Simulation summary

Compound & Symmetry & System & Theory & Remark & Result \\
\hline
Pt4Ni3Ga & C2/m & neutral Ga vacancy, 32-atom cell, from the pure elements & SOGGA & doubtful: it includes the strain energy of another functional's geometry & defect formation energy 3.23 eV \\
B2AsP & P-4m2 & - & MGGAC & - & absorption edge at α = 10 μm⁻¹ 4.160 eV; power reflection coefficient at 589 nm 24.66 %; n(589 nm) 2.973; extinction coefficient at 589 nm 0.007; n(193 nm) 5.039; extinction coefficient at 193 nm 3.023 \\
YCu3Al2 & P6/mmm & neutral Y-on-Al antisite defect, 54 atoms/cell & rVV10 & - & N(E) within ~0.4 eV of EF 0.454 states/eV per atom \\
Ca3N2 (calcium nitride) & C2/m & (100)-oriented surface, 12.1 Å thick film & HSE12s & - & ionisation energy 2.85 eV \\
BiTeS & C2/m & - & DFT (PBEsol) & doubtful: the k-mesh, or the interpolation on it, may be too coarse & G_VRH 11.99 GPa; Hill-averaged Young's modulus 32.21 GPa \\
SrRuGe3 & I4mm & Cu atom occupying a Ru lattice site, 1 out of 5 & r2SCAN+SOC & - & N(E) within ~0.4 eV of EF 0.433 states/eV per atom \\
Ge6S3Se2Te & Cm & neutral Te-on-Se antisite defect (site 2 of 2), 36-atom cell, chemical potentials of the pure elements & DFT (PBEsol) & - & defect formation energy 0.49 eV \\
LiNbO3-type zinc metastannate & R3c & W atom occupying a Zn lattice site, 1 out of 8 & r2SCAN meta-GGA & - & lattice parameter along the a axis 5.318 Å; lattice constant c 14.10 Å; mean distance between the dopant and its 3 nearest neighbours 2.084 Å; relative change in volume per atom 2.431 % \\
NiPt3Ag2Cu2Al8 & Fmm2 & - & r2SCAN meta-GGA & - & mean Ni–neighbor distance (12 nearest neighbors) 2.729 Å \\
Cs4CdFeF8 & Cmmm & - & HSE06 hybrid DFT & - & theoretical density 4.868 g cm⁻³; mean distance to the closest neighbouring atom 2.392 Å; lattice parameter along the a axis 6.292 Å; b lattice parameter 14.68 Å; lattice constant c 6.293 Å; mean Cd–neighbor distance (6 nearest neighbors) 2.253 Å \\
Sn2Ge3Te5 & Cm & - & DFT (PBEsol) & - & lattice parameter along the a axis 7.497 Å; b lattice parameter 4.269 Å; lattice constant c 17.70 Å; theoretical density 6.466 g cm⁻³; mean distance to the closest neighbouring atom 2.896 Å; conventional unit-cell parameter β 97.59 degrees \\
SrCrMn2F8 & Cmmm & (100)-oriented surface, 10.5 Å thick film & DFT (PBEsol) & not the ground state & γ_surf 0.33 J m-2 \\